Hf3NbS8 in P-3m1, arsenic dopant on a sulfur site (As(S)) (site 3 of 4), 1/24 substitution; HSE06+D3(BJ); energy of substitution 3.41 eV
full-Heusler Co2MnGa, rhenium dopant on a gallium site (Re(Ga)), x_Re = 25%; LDA; DOS near EF (about ±0.4 eV) 0.708 states/eV per atom; spin polarization around the Fermi energy 20.06 %; total magnetization of the cell 19.71 μB; maximum local spin moment 3.102 μB